| compound | space group | system | method | remark | result |
|---|---|---|---|---|---|
| gaseous AsH(NEt2) | - | name: (diethylamido)hydridoarsenic | ωB97M-V//ωB97X-D3(BJ) | not checked against measurements | ionization energy (adiabatic) 6.58 eV |
| hydroxylated α-Al2O3(0001), with 15.3 bridging OH per nm² | - | surface O atom (bonded to H and 2 Al, and to In of the adsorbate; donating 2 H bonds to O; 0.1 Å above the adsorbate-free surface's top heavy atom) beside the adsorbed product of the step O-H* + InMe3 → O-InMe2* + CH4, coverage 0.73 per nm² | HSE06 ΔSCF on r²SCAN+rVV10 geometries | its lab check passed, but had no case like this; the product may have lower forms | O 1s XPS peak position on a binding-energy scale zeroed at the adsorbate-free surface's vacuum level and calibrated with one measured line 535.98 eV; oxygen 1s core-electron binding energy shift (ΔCEBE) from the same level in the substrate 1.82 eV |
| isolated Cu atom on substrate-free 1H-MoSe2 single layer with a through-thickness Se divacancy, one Se atom missing from each face at the same lateral site | - | adatom at its binding site | r²SCAN+rVV10 | this method missed its lab check | distance from the sheet's mid-plane 1.94 Å |
| the gas-phase reaction Cr(CO)5(PH3) → Cr(CO)5 + PH3 | - | - | PBE0-D3(BJ) | - | Cr-P bond distance to the departing ligand in the reactant complex 2.313 Å; Wiberg-Mayer bond order to the leaving group (total) 0.47; relaxed force constant (1/compliance constant) of the scissile bond 141 N/m; QTAIM charge of the leaving ligand in the reactant 0.12 e; unrelaxed electronic dissociation energy 171 kJ mol⁻¹ |
| cubic yttrium oxide | Ia-3 | Ag in an interstitial position, at the chemical-potential limit giving the lowest formation energy, Δμ(Ag) = 0 eV (elemental reference) | r²SCAN with HSE06 band edges | a lower state may be missing; an unsure finite-size correction; not checked against measurements | formation energy in the +3 charge state with the Fermi level at the valence band maximum -1.02 eV |
| first transition state for Sc–O bond cleavage in Sc(OH)F(H2O)-OSc(OH)2(H2O) (Sc2O3 cluster model) by HF in water | - | 3 further explicit waters, etchant at 1 mol/L, a path on which the metal first binds the new group; at this point: Sc-F forms | B3LYP-D4/C-PCM | - | r(Sc–O_leaving) 2.093 Å; magnitude of the imaginary vibrational frequency 127 cm⁻¹; bond-forming Sc–F distance 2.738 Å; angle between the forming bond and the leaving-group bond 137 degrees |
| an O vacancy in amorphous In-Ga-Zn oxide (In:Ga:Zn = 1:4:1) | - | 174-atom sample no. 4 | r²SCAN + transition-state theory | a learned potential made the glass; not checked against measurements | defect diffusivity at 100 °C in charge state +2, as log10(D in cm²/s) -13.2; defect diffusivity at 200 °C in charge state +2, as log10(D in cm²/s) -10.6; defect diffusivity at 300 °C in charge state +2, as log10(D in cm²/s) -9.0; defect diffusivity at 400 °C in charge state +2, as log10(D in cm²/s) -7.9 |
| gas-phase PbH4 fragmenting into PbH3 and atomic hydrogen | - | - | r²SCAN-D4//ωB97X-D3(BJ) | not checked against measurements | BDE at 0 K 2.73 eV |
| an O vacancy near the interface of SiO2 on Si0.75Ge0.25(001) strained to Si | - | 0.9 Å into the Si0.75Ge0.25 from interface 1, total charge 0, reaction: Si-Si + H2 → Si-H + H-Si | r²SCAN+rVV10 | one path at one site in one model; not checked against measurements | transition-state energy relative to the isolated neutral site and gas-phase H2 1.51 eV; FS energy referenced to the separated reactants, neutral site and gas-phase H2 -0.51 eV |
| bare TiSi2(001) in the C54 phase | - | reaction Mo(NtBu)2(NMe2)2 → Mo(NtBu)(NMe2)2* + NtBu* (Mo(NtBu)2(NMe2)2 = bis(tert-butylimido)bis(dimethylamido)molybdenum), 1.57 nm² supercell | optB88-vdW//r²SCAN+rVV10 | r2SCAN+rVV10 missed its lab check on barriers; a lower path may exist; other bonds change too; the slab has a lower form | apparent activation energy relative to the separated reactants -3.34 eV |
| amorphous indium-gallium oxide (1:2 In:Ga) | - | In atom (bonded to 6 O; 2.72 Å from the defect) at interstitial H (charge -1; as a hydroxyl; nearest metals Ga at 2.5 Å, In at 2.6 Å, Ga at 2.7 Å, In at 2.7 Å and In at 3.5 Å) | DFT (r2SCAN) | such values missed their lab check, which had only other elements; a learned potential made the glass; metals trap two of the electrons, and in HSE06 such forms are almost never as stable as charge +1; includes a lasting rearrangement of the glass | ¹¹⁵In quadrupolar coupling constant C_Q -174 MHz; asymmetry parameter η of the electric field gradient tensor 0.88 |
| amorphous InGaZnO4 bearing 6.9 OH groups per square nanometer | - | Cl atom (bonded to Hf; accepting an H bond from O; Cl-Hf 2.54 Å; one of 3 alike) of intact adsorbed HfCl4, at a coverage of 0.86/nm² | r²SCAN on r²SCAN+rVV10 geometries | one small patch, and a learned potential made the glass; the surface is metastable, as it has a lower form; a bond of the surface opens | Q_Bader of Cl (ground state) -0.71 e; Bader charge on core-ionised Cl, counting the hole's positive charge 0.00 e; number of electrons gained by the adsorbate on core-hole formation from Bader analysis, which overestimates the charge transfer 0.16; initial-state Cl 2p3/2 CLS range over like atoms (max − min) 0.19 eV |
| cubic Dy2O3 (dysprosium oxide) | Ia-3 | substitutional N impurity at the O site | r²SCAN with HSE06 band edges | such peaks were too low in GaN; this method missed its lab check on levels | photoluminescence peak energy for radiative recombination of a conduction-band electron with the defect in charge state 0 2.09 eV |
| gaseous WO2I2 | - | name: diiododioxotungsten | ωB97X-D3(BJ) | - | W(center)–O(ligand) distance 1.688 Å; W(center)–I(ligand) distance 2.577 Å; iodine–tungsten–iodine angle 113 degrees; angle subtended at W by I and O 109 degrees; oxygen–tungsten–oxygen angle 107 degrees |
| bare Ru(0001) | - | ordered monolayer of the thiol C11H22S (R-SH → RS* + ½ H2, R = undec-10-enyl), 5.29 molecules per nm², 1 per cell | rev-vdW-DF2 | this kind of calculation missed its lab check; such changes were mostly too negative | change in work function after coating (Δφ) -2.07 eV |
| polar orthorhombic (Pca21) Hf0.5Zr0.5O2 with Ti on 6.25% of the cation sites | - | ε_biax = +1%, (111) film, one Hf15Zr15Ti2O64 SQS, monodomain, axes: 1 long, 3 along P (P = 0 in fluorite) | r²SCAN+rVV10 | not checked against measurements | effective piezoelectric coefficient d33,f of a clamped film along the film normal -2.04 pm/V |
| InP (indium phosphide) | - | K in an interstitial position, at the chemical-potential limit giving the lowest formation energy, Δμ(K) = -0.86 eV (elemental reference) | r²SCAN+rVV10 with HSE06 band edges | a lower state may be missing; not checked against measurements | formation energy in the +1 charge state with the Fermi level at the valence band maximum 1.52 eV; formation energy with the Fermi level at midgap 2.23 eV |
| polar orthorhombic ZrO2 doped with 3.12% Ca (cation-site basis) with both compensating (1.56%) and uncompensated (1.56%) vacancies on the O sites | - | unstressed, one Zr31CaO62 SQS, uniform polarization inversion, polar → tetragonal → reversed polar | DFT (r2SCAN) | not checked against measurements | polarisation switching barrier 36.8 meV per formula unit; E_reversed − E_initial (dopants fixed in place) 21.0 meV per formula unit; c-axis spontaneous polarization, half the polarization change on switching 46.7 μC/cm² |
| clean (100) surface of TiN | - | reaction acetone → C3H6O* (in which its C bonds to the surface's N), 1.16 nm² surface unit cell, gas-phase pressure of 10 Pa | transition-state theory on r²SCAN+rVV10 | this method missed its lab check on sticking probabilities; with estimated vibrations | base-10 logarithm of the Arrhenius A factor for reaction from the adsorbed precursor state in s⁻¹ at 250 °C 14.2; common logarithm of the forward reaction rate coefficient (per second, from the adsorbed state) at 250 °C 7.5 |
| tetragonal MoSi2 (molybdenum disilicide) | I4/mmm | C11b structure, uniaxial compression along [001], all other stress components relaxed | DFT (r2SCAN) | - | frequency of the softest non-translational phonon mode in a small supercell under 12% compressive strain (negative values denote imaginary modes) 5.05 THz; frequency of the softest non-translational phonon mode in a small supercell under 16% compressive strain (negative values denote imaginary modes) 2.27 THz |
| first intermediate in the aqueous cleavage of the Si-O bond of SiF3-OSi(CH3)3 (a cluster model of a silylated oxide or low-k film) by HF with H3O⁺ | - | 3 further explicit waters, etchant at 1 mol/L, its parts already together, associative path; at this point: adduct | B3LYP-D4/C-PCM | - | r(Si–O_leaving) 1.662 Å |
| isolated Al atom on substrate-free 1H-MoTe2 single layer with a through-thickness Te divacancy, one Te atom missing from each face at the same lateral site | - | - | r²SCAN+rVV10 | this method missed its lab check | binding energy at the most stable site, relative to the free atom (positive = bound) 3.58 eV; most favourable site energy per Al atom relative to bulk Al 0.15 eV; energy of the most strongly bound site measured from the adatom state on the pristine sheet -2.12 eV |
| antiparallel HfSe2 homobilayer switching from AbC AcB to AbC BaC stacking by interlayer sliding | - | with +2% biaxial strain applied, stacking notation starts at the bottom, capitals mark anions | optB86b-vdW | not checked against measurements | lattice constant (fixed at the monolayer value under this strain) 3.803 Å; electrostatic potential step change (top − bottom, in vacuum) -127.0 mV; switchable 2D sheet polarization (half the size of the change in dipole per area normal to the plane) 0.562 pC/m; monolayer C11^2D 64.6 N/m; monolayer C12^2D 9.5 N/m |
| atomic iodine on the aluminum/nickel-terminated NiAl(110) surface precovered with oxygen at 10.7 atoms/nm² | - | surface cell area 0.94 nm² | rev-vdW-DF2 | the surface itself rearranges | minimum adsorbate–surface I–Ni distance 2.67 Å; minimum adsorbate–surface I–Al distance 2.92 Å |
| iPrOH adsorbed on α-quartz SiO2(0001) with 9.7 geminal silanols per nm² | - | adsorbed as the whole molecule, 0.70 per square nanometre | r²SCAN+rVV10 | - | E_def,surf 0.31 eV; deformation energy of the adsorbate 0.02 eV; interaction energy of the deformed adsorbate and surface -1.08 eV; nonlocal correlation contribution to the adsorption energy (dispersion) -0.21 eV |
| amorphous In-Ga-Zn oxide (In:Ga:Zn = 3:1:1) | - | O atom (neighbours In at 2.07 Å (which has 5 O), In at 2.11 Å (5 O), In at 2.12 Å (5 O)), defect-free, quenched sample 2, 1 eV broadening, energy scale calibrated to ZnO's measured peak | LAK with a full core hole on r²SCAN geometries | such values missed their lab check; a learned potential made the glass | oxygen K-edge XAS onset (0.25 Mb cross-section threshold) 531.12 eV; centre of gravity of the oxygen K-edge X-ray absorption spectrum over 528–548 eV 538.28 eV; X-ray absorption peak energy E_p (O K edge, 1st of 3 peaks) 532.8 eV; O K-edge XAS peak position (peak 2 of 3) 536.5 eV; O K-edge absorption peak energy (3rd of 3 peaks) 540.1 eV |
| amorphous indium-zinc oxide (5:1 In:Zn) | - | O atom (bonded to 2 In and 2 Zn; 2.93 Å from the defect) at an O vacancy (charge +2; the missing O was bonded to 4 In; nearest metals In at 2.1 Å, In at 2.2 Å, In at 2.4 Å, In at 2.8 Å and In at 3.6 Å) | DFT (r2SCAN) | such values missed their lab check; a learned potential made the glass | ¹⁷O quadrupole coupling constant (C_Q) -2.91 MHz; asymmetry parameter η of the electric field gradient tensor 0.58 |
| ring species cyclo[C(CH3)(SiH)CHCHCHCH] adsorbed on Si-terminated PtSi(011), axes ordered b < a < c | - | - | r²SCAN+rVV10//rev-vdW-DF2 | the same calculation in rev-vdW-DF2 missed its lab check | E_f [CH4(g)/SiH4(g)/H2(g) reference] 5.29 eV |
| β-silicon nitride | - | defect pair of a substitutional Ti impurity at the Si site and a substitutional Mg impurity at the Si site, charge -2, C1 symmetry, atom: the defect's Mg, with 4 N as neighbours | DFT (r2SCAN) | - | on-site IFC along the stiffest principal axis (rest of the lattice fixed) 20.7 eV/Å²; on-site force constant along the intermediate principal axis (all other atoms fixed) 17.5 eV/Å²; on-site IFC (softest axis, other atoms fixed) 15.5 eV/Å² |
| the reaction Mo(C6H6)(CO)3* → Mo(CO)3* + C6H6* on Mo(110) precovered with 11.4 O per nm² | - | 1.75 nm² cell | RPBE//rev-vdW-DF2 | the layer rearranges into a higher form than its reference, and a lower one may exist; the layer has a lower arrangement that the search missed; the surface itself rearranges; only an estimate, as no saddle converged; the reactant is unbound in this method, so this means little | activation energy (E_a) relative to the adsorbed reactant state 2.46 eV |
| GaN (gallium nitride) | - | Cl in an interstitial position | r²SCAN with HSE06 band edges | a lower state may be missing; the host's gap may be too narrow | charge-state transition level (+1/-1) referenced to the VBM 2.63 eV; charge-state transition level (+1/-1) under the CBM 0.58 eV |
| Ir(CH2CHCH2)2 adsorbed on the Ir (211) facet | - | - | rev-vdW-DF2 | - | shortest adsorbate-surface Ir-Ir bond length 2.63 Å; minimum adsorbate–surface C–Ir distance 2.09 Å; longest C–C bond in the adsorbed species 1.49 Å; d_max(Ir-C) within the adsorbate 2.20 Å |